{"formula": "supported Ta_4 cluster on bare TaC(100)", "case": "most stable of the structures adsorbed flat", "xc": "r2SCAN+rVV10", "min. d(Ta–Ta), intracluster [Å]": 2.62, "closest contact with a surface C atom [Å]": 2.03, "net Bader charge of the cluster [e]": 1.28, "Hirshfeld-partitioned net spin moment on the supported cluster [Bohr magnetons]": 0.0, "cluster/support interaction energy with the isolated cluster kept at its adsorbed geometry (positive for attraction) [eV]": 15.03}
{"formula": "Ta_3 cluster on TiN(111) with O at 100% of the next-layer N sites", "case": "lowest-energy 3D or upright configuration", "xc": "r2SCAN+rVV10", "remark": "an idealized termination", "min. d(Ta–Ta), intracluster [Å]": 2.57, "closest contact with a surface O atom [Å]": 1.97, "net Bader charge of the cluster [e]": 2.57, "Hirshfeld-partitioned net spin moment on the supported cluster [Bohr magnetons]": 1.6, "cluster/support interaction energy with the isolated cluster kept at its adsorbed geometry (positive for attraction) [eV]": 7.51}
{"formula": "5-atom Ta cluster on bare θ-TaN(0001), ending in Ta", "case": "most stable of the structures adsorbed flat", "xc": "DFT-PBEsol", "min. d(Ta–Ta), intracluster [Å]": 2.61, "closest contact with a surface Ta atom [Å]": 2.68, "net Bader charge of the cluster [e]": -0.55, "Hirshfeld-partitioned net spin moment on the supported cluster [Bohr magnetons]": 0.0, "cluster/support interaction energy with the isolated cluster kept at its adsorbed geometry (positive for attraction) [eV]": 20.95}
{"formula": "Ta_5 cluster on the clean m-HfO2(-111) surface", "case": "most stable of the structures adsorbed flat", "xc": "r2SCAN+rVV10", "min. d(Ta–Ta), intracluster [Å]": 2.47, "closest contact with a surface O atom [Å]": 2.07, "net Bader charge of the cluster [e]": 1.48, "Hirshfeld-partitioned net spin moment on the supported cluster [Bohr magnetons]": 2.8, "cluster/support interaction energy with the isolated cluster kept at its adsorbed geometry (positive for attraction) [eV]": 11.38}
{"formula": "supported Ta_5 cluster on bare MgO(100)", "case": "most stable of the structures adsorbed flat", "xc": "r2SCAN+rVV10", "remark": "the flat form isn't level", "min. d(Ta–Ta), intracluster [Å]": 2.32, "closest contact with a surface O atom [Å]": 2.06, "net Bader charge of the cluster [e]": -0.17, "Hirshfeld-partitioned net spin moment on the supported cluster [Bohr magnetons]": 1.0, "cluster/support interaction energy with the isolated cluster kept at its adsorbed geometry (positive for attraction) [eV]": 6.23}
{"formula": "2-atom Ta cluster on bare β-Mo2N(001)", "case": "most stable of the structures adsorbed flat", "xc": "DFT-PBEsol", "min. d(Ta–Ta), intracluster [Å]": 2.71, "closest contact with a surface N atom [Å]": 1.97, "net Bader charge of the cluster [e]": 0.72, "Hirshfeld-partitioned net spin moment on the supported cluster [Bohr magnetons]": 0.0, "cluster/support interaction energy with the isolated cluster kept at its adsorbed geometry (positive for attraction) [eV]": 11.02}
{"formula": "cluster of 4 Ta atoms on Cu(100)", "case": "most stable of the structures adsorbed flat", "xc": "r2SCAN+rVV10", "min. d(Ta–Ta), intracluster [Å]": 2.51, "closest contact with a surface Cu atom [Å]": 2.51, "net Bader charge of the cluster [e]": 1.40, "Hirshfeld-partitioned net spin moment on the supported cluster [Bohr magnetons]": 0.4, "cluster/support interaction energy with the isolated cluster kept at its adsorbed geometry (positive for attraction) [eV]": 11.44}
{"formula": "Ta_3 supported on non-terminated Si(100) with a p(2×2) buckled-dimer structure", "case": "most stable of the structures adsorbed flat", "xc": "r2SCAN+rVV10", "remark": "an atom lies within the surface; the flat form isn't level", "min. d(Ta–Ta), intracluster [Å]": 2.62, "closest contact with a surface Si atom [Å]": 2.53, "net Bader charge of the cluster [e]": 1.96, "Hirshfeld-partitioned net spin moment on the supported cluster [Bohr magnetons]": 0.8, "cluster/support interaction energy with the isolated cluster kept at its adsorbed geometry (positive for attraction) [eV]": 12.26}
{"formula": "a 4-atom Ta cluster on bare GaN(10-10)", "case": "lowest heaped or upright form", "xc": "r2SCAN+rVV10", "min. d(Ta–Ta), intracluster [Å]": 2.42, "closest contact with a surface N atom [Å]": 2.05, "net Bader charge of the cluster [e]": 1.40, "Hirshfeld-partitioned net spin moment on the supported cluster [Bohr magnetons]": 1.8, "cluster/support interaction energy with the isolated cluster kept at its adsorbed geometry (positive for attraction) [eV]": 8.47}